Calculated properties

| crystal | space group | theory | lowest optical phonon frequency at Γ (imaginary shown as negative) [cm⁻¹] |
|---|---|---|---|
| CsAg4Se3 | P4/mmm | PET-OMAD-S (machine-learned potential) | 34.40 |